Calculated properties

crystal  system  theory  remark  result
surface step CH3N(C)CH2C(CH2)O* + O* → CH3N(C)CH2C(CH)O* + OH* on the (111) face of nickel  -  r2SCAN+rVV10//rev-vdW-DF2  not checked against measurements  Δ_rE for separately adsorbed species 0.16 eV
surface dissociation step AlH3Cl* + * → AlH2Cl* + H* on Al/Rh-terminated RhAl(110)  -  optB88-vdW//rev-vdW-DF2  this method puts whole depositions too far uphill  Δ_rE for separately adsorbed species -0.36 eV
Mo(110) with 5.4 Cl/nm² on the terrace  etch step *MoOCl2 + *Cl → MoOCl3(g) (the Mo is an adatom, and takes Cl from the terrace), 1.12 nm² surface cell  r2SCAN+rVV10  not checked against measurements; a structure isn't fully relaxed  ΔE_rxn before desorption of the products 0.22 eV
Si(100)-(2×1) slab fully H-capped at the dimers, one H per dimer atom  etch step (*Ge)2(*SiH)SiH + F2(g) → (*Ge)2SiHF + *SiHF (F2 breaking the Si-Si dimer bond; Ge in place of two of the site's Si neighbours), 1.18 nm² surface cell  r2SCAN+rVV10  not checked against measurements  reaction energy with the separated reactants as the zero of energy -7.90 eV; minimum ΔE_rxn over the sites sampled (separated reactants → product) -7.97 eV
the reaction CH3CH2CH2CH* → CH3CH2CH2C* + H* on Ru(0001)  -  RPBE//rev-vdW-DF2  not checked against measurements  Δ_rE for separately adsorbed species -0.62 eV
CH3NHCH2(ads) → CH3NHCH(ads) + H(ads) on Si-terminated CoSi2(111)  -  RPBE//rev-vdW-DF2  not checked against measurements  Δ_rE for separately adsorbed species 0.15 eV
clean Si(001)-(2×1) under −1.5% biaxial strain  reaction As (adatom) + Si (top layer) → As (top layer) + Si (adatom) (an adatom's exchange into the top layer), 2.29 nm² surface cell  r2SCAN+rVV10  not checked against measurements  reaction energy 0.06 eV; reaction energy to the product, at the best site found -0.41 eV
CH4(ads) → CH3(ads) + H(ads) on Si-terminated Mo3Si(110)  -  rev-vdW-DF2  not checked against measurements  Δ_rE for separately adsorbed species 0.22 eV
amorphous Al2O3 with 7.2 OH per nm²  reaction CH3O3S* + H2 → MeSO3H + H* at a full inhibitor layer of methanesulfonic acid (bound by MeSO3H + OH* → CH3SO3* + H2O; 3.6 per nm²), 1.11 nm² cell  optB88-vdW//r2SCAN+rVV10  r2SCAN+rVV10 missed its lab check on layers' densities and losses; one patch of a glass that a learned potential made; the reference surface relaxed to a lower form; the slab has a lower form  E(adsorbed products) − E(separated reactants) 1.47 eV; reaction energy from the separated reactants to the separated products 2.76 eV; desorption energy of the gaseous by-product 1.28 eV
the reaction SiCl* + H* → HCl* + Si* on Co/Si-terminated CoSi(100) precovered with 16.2 Si per nm²  1.17 nm² cell  optB88-vdW//rev-vdW-DF2  not checked against measurements; the surface itself rearranges; the layer rearranges into a lower form than its reference; an adsorbed state may be short-lived; the layer is metastable  Δ_rE for separately adsorbed species 1.52 eV
elementary step CN* → C* + N* on Ti5Si3(0001) (Si/Ti-terminated)  -  RPBE//rev-vdW-DF2  not checked against measurements; the program warned about an electronic state  Δ_rE for separately adsorbed species -0.98 eV
OH-terminated amorphous TiO2 (4.1 OH nm⁻²)  reaction C4H9S* → C4H8 + S* + H* at a full inhibitor layer of butanethiol (bound by BuSH + OH* → C4H9S* + H2O; 2.7 per nm²), 1.46 nm² supercell  HSE06-D3(BJ)//r2SCAN+rVV10  r2SCAN+rVV10 missed its lab check on layers' densities and losses; one patch of a glass that a learned potential made; other bonds change too  energy of reaction to the adsorbed products 1.34 eV; reaction energy after desorption of the gaseous product 2.10 eV; desorption energy of the gaseous by-product 0.77 eV